{"formula": "bare (001) face of TiSi₂ in the C54 structure (Strukturbericht notation)", "case": "reaction C4H10O3P* + H2O → BuPO3H2 + OH* at a full inhibitor layer of butylphosphonic acid (bound by BuPO3H2 → PC4H10O3* + H*; 3.8 per nm²), 1.57 nm² surface unit cell", "xc": "r2SCAN+rVV10", "remark": "this method missed its lab check on layers' densities and losses; includes a rearrangement of the surface; the saddle may be that of another motion; the slab has a lower form", "activation barrier (from the adsorbed state) [eV]": 0.94}
{"formula": "Cu (111), bare", "case": "(2,4-dimethylpentadienyl)(ethylcyclopentadienyl)ruthenium adsorbed on a full inhibitor layer of acetylacetone (enol) (bound by Hacac → C5H7O2* + ½ H2; 2.7 per nm²), less one molecule per cell,, 1.48 nm² surface unit cell", "xc": "transition-state theory on rev-vdW-DF2//r2SCAN+rVV10", "remark": "not checked against measurements; with estimated vibrations", "Arrhenius activation energy of molecular desorption (250 °C) [eV]": 0.82, "log10 of the rate constant of molecular desorption in s⁻¹ (150 °C)": 9.1, "log10 of the rate constant of molecular desorption in s⁻¹ (250 °C)": 11.0, "log10 of the rate constant of molecular desorption in s⁻¹ (350 °C)": 12.3}
{"formula": "W (110), bare", "case": "reaction SiH2(NEt2)2 → SiH(NEt2)2* + H* (SiH2(NEt2)2 = bis(diethylamino)silane) at a full inhibitor layer of butanethiol (bound by BuSH → C4H9S* + ½ H2; 6.1 per nm²), 1.48 nm² surface unit cell", "xc": "rev-vdW-DF2//r2SCAN+rVV10", "remark": "not checked against measurements; from a constrained structure, not a true saddle; the inhibitors move aside, over an unknown barrier", "transition-state energy (relative to the separated reactants) [eV]": 8.67, "activation barrier (from the adsorbed state) [eV]": 9.08, "shift of the transition-state energy by the inhibitor (inhibited less uninhibited surface, each at its best site) [eV]": 12.08}
{"formula": "amorphous HfO2 with 6.7 OH per nm²", "case": "reaction O-H* + MoCl5 → O-MoCl4* + HCl at a full inhibitor layer of acetylacetone (enol) (bound by Hacac + OH* → C5H7O2* + H2O; 3.3 per nm²), 1.19 nm² cell, gas at 10 Pa", "xc": "transition-state theory on optB88-vdW//r2SCAN+rVV10", "remark": "not checked against measurements; a product has no bond to the surface, and might desorb; a surface atom is drawn up, over an unknown barrier; an electron may have moved between the precursor and the surface; from a constrained structure, not a true saddle; one patch of a glass that a learned potential made; the adsorbed precursor is ionized, so this holds only at about one per cell; with estimated vibrations", "log10 of the net rate per site in s⁻¹, ignoring competing reactions (250 °C)": -3.0, "log10 of the net rate per site in s⁻¹, ignoring competing reactions (400 °C)": -2.8, "log10 of the net rate per site in s⁻¹, ignoring competing reactions (550 °C)": -2.6}
{"formula": "amorphous SiO₂ surface with an OH density of 4.1 nm⁻²", "case": "reaction O-H* + Ru(EtCp)2 → O-Ru(EtCp)* + EtCpH (Ru(EtCp)2 = bis(ethylcyclopentadienyl)ruthenium) at a full inhibitor layer of trimethoxy(propyl)silane (bound by Si(nPr)(OMe)3 + H* → SiC5H13O2* + CH4O; 2.8 per nm²), less one molecule per cell,, cell footprint 1.45 nm², gas pressure set to 10 Pa", "xc": "transition-state theory on r2SCAN+rVV10", "remark": "not checked against measurements; one patch of a glass that a learned potential made; the slab has a lower form; with estimated vibrations", "log10 of the rate constant of desorption of the gaseous product in s⁻¹ (250 °C)": 8.0}
{"formula": "amorphous Al2O3 with 7.2 OH per nm²", "case": "bis(acetylacetonato)dioxomolybdenum adsorbed on a full inhibitor layer of acetic acid (bound by AcOH + OH* → C2H3O2* + H2O; 5.4 per nm²), less one molecule per cell,, 1.11 nm² cell, gas at 10 Pa", "xc": "transition-state theory on r2SCAN+rVV10", "remark": "not checked against measurements; one patch of a glass that a learned potential made; the reference layer relaxed to a lower form; the slab has a lower form; with estimated vibrations", "log10 of the equilibrium fractional coverage by the intact molecule, ignoring reactions (250 °C)": -4.0}
{"formula": "amorphous MoO₃ with 4.1 × 10¹⁴ OH/cm² (model of Mo native oxide)", "case": "reaction O-[C4H12NSi]* + Hf(NMe2)4 → O-Hf(NMe2)3* + [C4H12NSi]NMe2 (Hf(NMe2)4 = tetrakis(dimethylamido)hafnium) at a full inhibitor layer of bis(dimethylamino)dimethylsilane (bound by SiMe2(NMe2)2 + H* → SiC4H12N* + C2H7N; 2.0 per nm²), less one molecule per cell,, cell footprint 1.46 nm², gas pressure set to 10 Pa", "xc": "transition-state theory on r2SCAN+rVV10", "remark": "not checked against measurements; a structure isn't fully relaxed; from a constrained structure, not a true saddle; its electronic state is in doubt; may be too low, as electrons probably enter the slab's coarsely sampled conduction band; one patch of a glass that a learned potential made; other bonds change too; the separated products may be too high; with estimated vibrations", "log10 of the net rate per site in s⁻¹, ignoring competing reactions (150 °C)": -11.2, "log10 of the net rate per site in s⁻¹, ignoring competing reactions (250 °C)": -6.5, "log10 of the net rate per site in s⁻¹, ignoring competing reactions (350 °C)": -3.8}
{"formula": "Si₀.₅Ge₀.₅(100)(2×1) at 1 ML H coverage (one H on each dimer atom)", "case": "reaction Si3H8 → SiH(SiH3)2* + H* (opening one of the surface's Si-Ge bonds), 1.22 nm² surface unit cell", "xc": "ωB97M-V//r2SCAN+rVV10", "remark": "not checked against measurements; one random arrangement of the alloy", "reaction energy (from the separated reactants to the adsorbed products) [eV]": -0.57}
{"formula": "β-Si3N4(0001) with 6.0 OH and 6.0 NH per nm², carrying the product of Mo(cht)(CO)3 → Mo(cht)(CO)2* + CO", "case": "reaction Mo(cht)(CO)2* + H2 → Mo(cht)(CO)2(H2) (which leaves the surface), cell footprint 1.50 nm², gas pressure set to 10 Pa", "xc": "transition-state theory on r2SCAN+rVV10", "remark": "not checked against measurements; the precursor's own reaction is doubtful; the slab has a lower form", "log10 of the rate constant of desorption of the gaseous product in s⁻¹ (250 °C)": 12.0, "log10 of the reaction probability per collision (250 °C)": -7.7}
{"formula": "OH-terminated disordered RuO₂ layer on Ru(0001) at 3.8 OH/nm², modelling native ruthenium oxide", "case": "reaction HfCpCl3 → Hf(C5H5)Cl2* + Cl* (HfCpCl3 = trichloro(cyclopentadienyl)hafnium), 1.57 nm² surface unit cell", "xc": "RPBE//r2SCAN+rVV10", "remark": "r2SCAN+rVV10 missed its lab check on barriers; a structure isn't fully relaxed; an unconfirmed saddle; includes a change of the surface's moments; its electronic state is in doubt; one patch of a glass that a learned potential made", "activation barrier (from the adsorbed state) [eV]": 0.33}
{"formula": "clean TiN(100)", "case": "Si2Cl6 adsorbed on a full inhibitor layer of aniline (bound by aniline → C6H6N* + ½ H2; 4.5 per nm²), less one molecule per cell,, 1.78 nm² surface unit cell", "xc": "transition-state theory on optB88-vdW//r2SCAN+rVV10", "remark": "not checked against measurements; it binds more strongly between the inhibitors; rates may be too high at low temperature; with estimated vibrations", "log10 of the rate constant of molecular desorption in s⁻¹ (250 °C)": 11.2, "log10 of the rate constant of molecular desorption in s⁻¹ (400 °C)": 12.5}
{"formula": "Ru (0001), bare", "case": "reaction [C2H3O2]* + Ru(PhEt)(Et-chd) → [C2H3O2]Ru(PhEt)* + Et-chd (Ru(PhEt)(Et-chd) = (1-ethyl-1,4-cyclohexadiene)(ethylbenzene)ruthenium) at a full inhibitor layer of acetic acid (bound by AcOH → C2H3O2* + ½ H2; 7.6 per nm²), less one molecule per cell,, cell footprint 1.57 nm², gas pressure set to 10 Pa", "xc": "transition-state theory on optB88-vdW//r2SCAN+rVV10", "remark": "not checked against measurements; from a constrained structure, not a true saddle; with estimated vibrations", "log10 of the reaction probability per collision (250 °C)": -20.1}
{"formula": "Si(110)–H (1 H per top Si) versus amorphous SiO₂ with 4.1 OH per square nanometre", "case": "initial uptake of tetrakis(ethylmethylamido)hafnium with no inhibitor, precursor gas at 10 Pa", "xc": "transition-state theory on HSE06-D3(BJ)//r2SCAN+rVV10 (no better than guessing on published processes)", "remark": "r2SCAN+rVV10 missed its lab check on sticking probabilities; first steps on ideal surfaces, not a film's selectivity; one patch of a glass that a learned potential made; the slab has a lower form; this approach missed its lab check on selectivity; uptake on H-terminated Si(110) may be too high; uptake on SiO2 may be too high", "log10 of the uptake rate on H-terminated Si(110) over that on SiO2 (150 °C)": -5.5, "log10 of the uptake rate on H-terminated Si(110) over that on SiO2 (250 °C)": -5.7, "log10 of the uptake rate on H-terminated Si(110) over that on SiO2 (350 °C)": -5.8}
{"formula": "bare Mo(110)", "case": "MoCl5 adsorbed on a full inhibitor layer of (dimethylamino)dimethyl(octyl)silane (bound by SiMe2(nOct)(NMe2) → SiC12H28N* + ½ H2; 2.6 per nm²), less one molecule per cell,, 1.54 nm² cell", "xc": "rev-vdW-DF2//r2SCAN+rVV10", "remark": "not checked against measurements; the inhibitors move aside, over an unknown barrier", "molecular adsorption energy (negative if bound) [eV]": -6.35}
{"formula": "(2×1)-reconstructed Si(100) with each dimer capped by one OH and one H (OH groups all on the same side of the row)", "case": "reaction Si-H* + RuO4 → Si-(RuO4·H)*, 1.18 nm² surface unit cell", "xc": "HSE06-D3(BJ)//r2SCAN+rVV10", "remark": "not checked against measurements; a structure isn't fully relaxed; its electronic state is in doubt; other bonds change too", "reaction energy (from the separated reactants to the adsorbed products) [eV]": -4.27}
{"formula": "Pt (111), bare", "case": "reaction C4H7O* → C3H7* + CO* at a full inhibitor layer of butanal (bound by butanal → C4H7O* + ½ H2; 5.4 per nm²), 1.67 nm² surface unit cell", "xc": "r2SCAN+rVV10", "remark": "this method missed its lab check on layers' densities and losses; the reference surface relaxed to a lower form", "activation barrier [eV]": 1.68}